{"formula": "AgCdAlTe3", "sg": "Cm", "xc": "r²SCAN", "high-frequency dielectric constant ε∞ (r2SCAN)": 7.70}
{"formula": "ordered ZnSe0.8S0.2", "sg": "P3m1", "xc": "r²SCAN", "high-frequency dielectric constant ε∞ (r2SCAN)": 6.11}
{"formula": "BaLaF5", "sg": "C2/c", "xc": "r²SCAN", "high-frequency dielectric constant ε∞ (r2SCAN)": 2.47}
{"formula": "La2Zr2O5S2", "sg": "I4/mmm", "xc": "r²SCAN", "high-frequency dielectric constant ε∞ (r2SCAN)": 4.98}
{"formula": "CdAl4O7", "sg": "C2/c", "xc": "r²SCAN", "high-frequency dielectric constant ε∞ (r2SCAN)": 2.86}
{"formula": "MgCd2O3", "sg": "Cmcm", "xc": "r²SCAN", "high-frequency dielectric constant ε∞ (r2SCAN)": 4.30}
{"formula": "ordered Sb2Se0.75S2.25", "sg": "P-1", "xc": "r²SCAN", "high-frequency dielectric constant ε∞ (r2SCAN)": 12.04}
{"formula": "CaPo", "sg": "Fm-3m", "xc": "r²SCAN", "high-frequency dielectric constant ε∞ (r2SCAN)": 6.84}
{"formula": "SnMgNa2Te4", "sg": "C2", "xc": "r²SCAN", "high-frequency dielectric constant ε∞ (r2SCAN)": 6.61}
{"formula": "Ca2SnO4", "sg": "Pbam", "xc": "r²SCAN", "high-frequency dielectric constant ε∞ (r2SCAN)": 3.66}
{"formula": "InMgAgSe3", "sg": "Cm", "xc": "r²SCAN", "high-frequency dielectric constant ε∞ (r2SCAN)": 6.38}
{"formula": "GaCd2CuTe4", "sg": "I-4", "xc": "r²SCAN", "high-frequency dielectric constant ε∞ (r2SCAN)": 9.50}
{"formula": "Zn2SnSe4", "sg": "I-42m", "xc": "r²SCAN", "high-frequency dielectric constant ε∞ (r2SCAN)": 7.13}
{"formula": "RbCsSe5", "sg": "P2_12_12_1", "xc": "r²SCAN", "high-frequency dielectric constant ε∞ (r2SCAN)": 5.67}
{"formula": "La2Ba2Se5", "sg": "Cmcm", "xc": "r²SCAN", "high-frequency dielectric constant ε∞ (r2SCAN)": 5.61}
{"formula": "stannite-type ZnCu2SiTe4", "xc": "r²SCAN", "high-frequency dielectric constant ε∞ (r2SCAN)": 11.22}